formula, symmetry, theory, remark, ΔHf [eV/atom], experiment
niobium digermanide (NbGe2), #139, PET-OMat-S (machine-learned potential), -, -0.27, "NbGe2 (hexagonal, P6222): formation enthalpy -87.1 kJ/mol (298 K, derived from disproportionation temperature and thermodynamic data)"
tungsten tin molybdenum sulfide WSnMo2S8, #187, r2SCAN+D3(BJ), -, -0.77, -
intermetallic IrPtCuGa, #216, MS0, -, -0.30, -
cesium sodium selenide CsNaSe, #129, r2SCAN, -, -1.32, -
Si3P4, Fd-3m, r2SCAN, -, -0.01, -
gallium aluminum antimonide GaAl2Sb3, #21, HSE06, doubtful: it includes the strain energy of another functional's geometry, -0.27, -
zinc mercury selenide ZnHg3Se4, #8, r2SCAN, -, -0.38, -
KAuF4, I4/mcm, SevenNet-l3i5 (machine-learned potential), -, -1.83, -
intermetallic MgNbPd6, #123, r2SCAN, -, -0.53, -
CaMgYWO6, #8, PBEsol, -, -2.74, -
copper tin antimonide Cu4SnSb10, #160, LDA, doubtful: it includes the strain energy of another functional's geometry, 0.26, -
HfTiSe3S, #5, r2SCAN+rVV10, -, -1.49, -